Calculated properties

Al7BN8 (Cm, monoclinic), magnesium-on-aluminum substitution (Mg_Al), ordered-alloy cell, site 4b, N coordination number 4, mean interatomic distance to these N atoms 1.90 Å | HSE | distance from the Mg atom to its nearest neighbour, N (charge +2) 1.91 Å | displacement of the Mg atom from the lattice site (charge +2) 0.28 Å | distance from the Mg atom to its nearest neighbour, N (charge +1) 1.93 Å | displacement of the Mg atom from the lattice site (charge +1) 0.23 Å
alpha-Si3N4 (P31c, trigonal), magnesium interstitial defect (Mg_i) | r²SCAN | distance from the Mg atom to its nearest neighbour, N (charge 0) 2.13 Å